With r2SCAN, we obtain for rhombohedral CoNi<sub>2</sub>Ag [R-3m] a lowest optical phonon at the zone centre (negative if imaginary) of 64.84 cm⁻¹.
With HSE06, we obtain for rhombohedral InCrO<sub>2</sub> [R-3m] (+1.5% isotropic strain within the (11-20) plane) a lowest optical phonon at the zone centre (negative if imaginary) of 71.52 cm⁻¹.
With PBEsol+DMFT, we obtain for orthorhombic VCo<sub>5</sub> [Cmmm] a largest lasting moment of a d shell in the paramagnet of 0.501 μB, a largest instantaneous moment of a d shell of 1.880 μB and a mass enhancement of the quasiparticles of 1.799.
With PBEsol, we obtain for RuIrNi2Al4 [Pmm2] a volume of 12.6 Å³ per atom.